Computed values

| formula | case | theory | remark | result |
|---|---|---|---|---|
| amorphous In-Ga-Zn oxide (In:Ga:Zn = 4:1:1) | O atom (bonded to 2 In and 1 Ga at 1.83 to 2.19 Å), defect-free, quenched sample 7 | HSE06 on r2SCAN geometries | such values missed their lab check; a learned potential made the glass | C_Q(¹⁷O) 4.02 MHz |
| amorphous In-Ga-Zn-O (In:Ga:Zn = 1:3:6) | O atom (bonded to 1 Ga and 2 Zn; 3.11 Å from the defect) at an O vacancy holding two H (charge +2; as one H on metal and a hydroxyl; the missing O was bonded to 1 Ga and 3 Zn; nearest metals Ga at 1.6 Å, Zn at 2.1 Å, Zn at 2.1 Å, Zn at 2.6 Å and In at 3.4 Å) | HSE06 on r2SCAN geometries | such values missed their lab check; a learned potential made the glass; the sign means little, as η is near 1 | C_Q(¹⁷O) 5.62 MHz |
| hydroxylated α-Al2O3(0001), with 15.3 bridging OH per nm² | band of the antisymmetric Mo-F stretch of F bonded to Mo (one mode per cell) at the reacting site after the step O-H* + O-MoF5* → (O)2MoF4* + HF (earlier: MoF6 binds at O-H and loses F as HF), 1.4 nm² cell | r2SCAN+rVV10 | not checked against measurements; the product may have lower forms; less sure, as it couples to atoms that were held | integrated IR absorption intensity per cell, polarised along the surface normal 0.1 km/mol |
| dissociation of adsorbed CH3CH2CH3 into adsorbed CH3CH2CH2 and adsorbed H on the Si-terminated (021) surface of ZrSi2 (c < a < b setting) | - | optB88-vdW//rev-vdW-DF2 | not checked against measurements | ΔEr (each adsorbed species calculated separately) -0.69 eV |
| V at the Σ3 symmetric tilt boundary with (112) boundary plane and [1-10] tilt axis in fcc Cu | 0.63 nm² per solute atom | DFT (r2SCAN) | only its sign was checked against measurements | ΔW_sep per solute atom (Rice-Wang), as-cleaved solute site, negative for embrittlement 0.24 eV; Δ(2γ_int), solute left at its as-cleaved site 0.06 J/m² |
| an extra O atom in amorphous ZrB2 | mean over cells | DFT (r2SCAN) | not checked against measurements; a most stable site has a host atom moved to another place, and a lower one may have been missed; a cell of the glass isn't fully settled; a learned potential made the glass | zero-point correction to the solution energy at the most stable site (from triplet O2 gas) 0.04 eV |
| overall deposition reaction MoF6(g) + 3/2 Si2H6(g) → Mo(s) + 3 SiF2(g) + 9/2 H2(g) | - | ωB97M-V with measured sublimation enthalpies | this method missed its lab check | ΔHr at 298 K -4.49 eV |
| GaAs(110) slab, initially bare, with Cl surface coverage of 3.0 atoms per square nanometre | periodic surface cell, 1.35 nm² in area | r2SCAN+rVV10 | a rebuilt layer, which a real surface needn't reach; this method missed its lab check on level shifts | shift of the vacuum level from the unmodified surface, relative to the potential deep in the slab 0.85 eV |